Computed values

Al(CH3)2Cl2* + TaCl4* → Ta(CH3)Cl4* + Al(CH3)Cl2* on Al3Ta(110) (Al termination) | harmonic transition-state theory on optB88-vdW//rev-vdW-DF2 (remark: the same calculation in rev-vdW-DF2 missed its lab check on barriers; the program warned about an electronic state; the saddle is only one stage's, and another may be higher; DFT didn't follow the whole path; further bonds break past the saddle) | base-10 logarithm of the per-site forward rate constant in s⁻¹ at 200 °C and unit coverages: -12.4 | base-10 logarithm of the per-site forward rate constant in s⁻¹ at 300 °C and unit coverages: -8.3 | base-10 logarithm of the per-site forward rate constant in s⁻¹ at 400 °C and unit coverages: -5.4
the reaction Sc(CH3NCH2)* → Sc* + CH3NCH2* on Al/Sc-terminated Al3Sc(111) | harmonic transition-state theory on RPBE//rev-vdW-DF2 (remark: the saddle is mainly another motion than the bond's breaking) | 200 °C forward rate constant, log10(k/s⁻¹): 1.2 | 300 °C forward rate constant, log10(k/s⁻¹): 3.1 | 400 °C forward rate constant, log10(k/s⁻¹): 4.5 | log₁₀(k_−1/s⁻¹), reverse step, per site with θ = 1 for each reacting adsorbate, T = 300 °C: 8.1
surface reaction IrH(PF3)4_ads → Ir(PF3)4_ads + H_ads on single-crystal Ir(111) | harmonic transition-state theory on RPBE//rev-vdW-DF2 (remark: no saddle, as the path falls straight to the products; further bonds break past the saddle; the reactant is unbound in this method, so this means little) | 200 °C forward rate constant, log10(k/s⁻¹): 1.5 | 300 °C forward rate constant, log10(k/s⁻¹): 3.3 | 400 °C forward rate constant, log10(k/s⁻¹): 4.5
reaction Ru(EtCp)(dmpd)* → Ru(cyclo[C(CHCH3)CHCHCHCH])(dmpd)* + H* on Ru(0001) precovered with 7.5 NH per nm², 1.59 nm² cell, dmpd: 2,4-dimethylpentadienyl | harmonic transition-state theory on RPBE//rev-vdW-DF2 (remark: may be too fast, as any rise to the separated fragments isn't counted; the reactant is unbound in this method, so this means little) | 200 °C forward rate constant, log10(k/s⁻¹): -3.1 | 300 °C forward rate constant, log10(k/s⁻¹): -0.5 | 400 °C forward rate constant, log10(k/s⁻¹): 1.4
C–Si bond cleavage in chemisorbed SiC, leaving C and Si adatoms on Mo(321) | harmonic transition-state theory on rev-vdW-DF2 (remark: this method missed its lab check on barriers) | 200 °C forward rate constant, log10(k/s⁻¹): 6.0 | 300 °C forward rate constant, log10(k/s⁻¹): 7.2 | 400 °C forward rate constant, log10(k/s⁻¹): 8.0 | log₁₀(k_−1/s⁻¹), reverse step, per site with θ = 1 for each reacting adsorbate, T = 300 °C: 7.3
reaction BC* → B* + C* on Ni/Si-terminated NiSi(111) | harmonic transition-state theory on optB88-vdW//rev-vdW-DF2 (remark: the same calculation in rev-vdW-DF2 missed its lab check on barriers) | 200 °C forward rate constant, log10(k/s⁻¹): -1.2 | 300 °C forward rate constant, log10(k/s⁻¹): 1.4 | 400 °C forward rate constant, log10(k/s⁻¹): 3.1
the reaction CH3NH2* → CH2NH2* + H* on Al-terminated Al3Ti(110) | harmonic transition-state theory on RPBE//rev-vdW-DF2 | 200 °C forward rate constant, log10(k/s⁻¹): -5.2 | 300 °C forward rate constant, log10(k/s⁻¹): -2.1 | 400 °C forward rate constant, log10(k/s⁻¹): 0.1 | log10 of the probability of reaction per surface impingement from the gas at 300 °C: -14.2
cyclo[C(CH)CCCHCH](ad) → CHCCHCHCC(ad) on IrSi(011) (Si-terminated, axes b < a < c) | harmonic transition-state theory on RPBE//rev-vdW-DF2 (remark: the barrier may be too low, as DFT didn't follow the whole path) | 200 °C forward rate constant, log10(k/s⁻¹): -4.7 | 300 °C forward rate constant, log10(k/s⁻¹): -1.4 | 400 °C forward rate constant, log10(k/s⁻¹): 0.8 | log10 of the reverse rate constant in s⁻¹ at 300 °C: 9.4
reaction Rh(acac)(CO)2* → Rh(CO)2* + acac* on Rh(111) precovered with 1.3 acac per nm², 1.57 nm² cell, acac: acetylacetonate | harmonic transition-state theory on optB88-vdW//rev-vdW-DF2 (remark: the same calculation in rev-vdW-DF2 missed its lab check on clean surfaces' barriers; may be too fast, as any rise to the separated fragments isn't counted) | 200 °C forward rate constant, log10(k/s⁻¹): 2.1 | 300 °C forward rate constant, log10(k/s⁻¹): 4.2 | 400 °C forward rate constant, log10(k/s⁻¹): 5.7 | log10 of the reactive uptake coefficient at 300 °C, excluding site blocking by the layer: 0.0
CH2NH2* → CH2NH* + H* on Al/Ir-terminated IrAl(110) | harmonic transition-state theory on r2SCAN+rVV10//rev-vdW-DF2 (remark: the same calculation in rev-vdW-DF2 missed its lab check on barriers) | 200 °C forward rate constant, log10(k/s⁻¹): 4.2 | 300 °C forward rate constant, log10(k/s⁻¹): 5.7 | 400 °C forward rate constant, log10(k/s⁻¹): 6.8 | log₁₀(k_−1/s⁻¹), reverse step, per site with θ = 1 for each reacting adsorbate, T = 300 °C: 1.9
BBB* → B2* + B* on Al/Co-terminated CoAl(110) | harmonic transition-state theory on optB88-vdW//rev-vdW-DF2 (remark: the same calculation in rev-vdW-DF2 missed its lab check on barriers; the saddle has no imaginary mode on a rigid slab) | 200 °C forward rate constant, log10(k/s⁻¹): 0.2 | 300 °C forward rate constant, log10(k/s⁻¹): 2.4 | 400 °C forward rate constant, log10(k/s⁻¹): 3.9
the reaction COH* → CO* + H* on Mo/N-terminated β-Mo2N(001) | harmonic transition-state theory on rev-vdW-DF2 (remark: this method missed its lab check on barriers) | 200 °C forward rate constant, log10(k/s⁻¹): 5.1 | 300 °C forward rate constant, log10(k/s⁻¹): 6.6 | 400 °C forward rate constant, log10(k/s⁻¹): 7.6 | log₁₀(k_−1/s⁻¹), reverse step, per site with θ = 1 for each reacting adsorbate, T = 300 °C: -1.5